Computed values

According to kinetic Monte Carlo on r²SCAN (VASP), oxygen on a monolayer of Pt on Ir(111), after 100 L of O2 at 300 K has an atomic oxygen coverage Θ of 0.00 ML. According to kinetic Monte Carlo on BEEF-vdW (VASP), O adsorbed on monolayer Rh on Ir(111) after exposure to 100 L of O<sub>2</sub> at 300 K has an atomic oxygen coverage Θ of 0.50 ML. At the kinetic Monte Carlo on the mean of r²SCAN and BEEF-vdW level, oxygen on Pd(111), after 1 L of O2 at 700 K shows an atomic oxygen coverage Θ of 0.00 ML. At the kinetic Monte Carlo on the mean of r²SCAN and BEEF-vdW level, O adsorbed on monolayer Pt on Ru(0001) after exposure to 1000 L of O<sub>2</sub> at 450 K shows an atomic oxygen coverage Θ of 0.00 ML. At the kinetic Monte Carlo on the mean of r²SCAN and BEEF-vdW level, oxygen on Co(0001), after 100 L of O2 at 250 K (remark: a bulk oxide is more stable) shows an atomic oxygen coverage Θ of 0.34 ML. At the kinetic Monte Carlo on r²SCAN (VASP) level, oxygen on W(110), after 13.7 L of O2 at 350 K shows an atomic oxygen coverage Θ of 0.30 ML. According to kinetic Monte Carlo on the mean of r²SCAN and BEEF-vdW, O-covered Mo(110) prepared by dosing 30 L of O<sub>2</sub> at 450 K has an atomic oxygen coverage Θ of 0.76 ML. According to kinetic Monte Carlo on the mean of r²SCAN and BEEF-vdW, O-covered Pt(111) prepared by dosing 1 L of O<sub>2</sub> at 450 K (remark: a saddle wasn't confirmed) has an atomic oxygen coverage Θ of 0.00 ML.